Computed values

Compound; Space group; Case; Functional; Remark; Result
AuLa3S6; #2; (110) surface, 3.6 Å thick layer; HISS+SOC; doubtful: it includes the strain energy of another functional's geometry; surface energy per unit area 0.54 J/m2
Nb2Ti3ZrSc2C8; #12; -; HSE12s+SOC; -; average DOS within approximately ±0.4 eV of the Fermi level 0.123 states/eV per atom
Cd2Zn3O5; R-3m; Mn substituting for Zn (site 1 of 2), 1 in 12; PBEsol; -; substitution energy 0.04 eV
Mo2Si; #140; substitutional Cr impurity at the Mo site, 1/16 substitution; HSE06; -; substitution energy 1.62 eV
Ni2Pt; #12; (100) surface, 11.6 Å thick layer; HSE06; doubtful: it includes the strain energy of another functional's geometry; surface energy per unit area 1.55 J/m2
Rh2BaB2; #139; (101) surface, 11.0 Å thick layer; r²SCAN; -; surface energy per unit area 1.49 J/m2
WNb5C2N4; #156; neutral C-site vacancy (next to 6 Nb), periodic cell with 48 atoms; r²SCAN; -; average DOS within approximately ±0.4 eV of the Fermi level 0.247 states/eV per atom
GaCuZr; #187; -; PBEsol; -; cell volume per atom 16.1 A^3/atom
CuPd2Fe; #139; -; r²SCAN; -; total magnetic moment per atom 0.98 μ_B/atom
SrAu2In; P63/mmc; -; MACE-MPA-0 (machine-learned potential); -; cell volume per atom 25.4 A^3/atom
Sn6CuAu3Pd2; #164; -; PBEsol; -; heat of formation -0.31 eV/atom
Sr2AuAl; R3m; (11-20) surface, 9.0 Å film; HSE06; -; WF 2.95 eV